First-principles data

The band of the C-C stretch of CH bonded to two C and Ru (mixed with the bend of CH bonded to two C and Ru; the higher in wavenumber of 2 such; 2 modes per cell) at the reacting site after the step O-H* + RuCpEt(CO)2 → O-Ru(C5H5)(CO)2* + C2H6 on SiO2(101) (α-cristobalite, 4.9 single silanols/nm²) (1.6 nm² cell) was studied in PBEsol (remark: not checked against measurements; the product may have lower forms), where its out-of-plane IR intensity per cell equals 0.4 km/mol.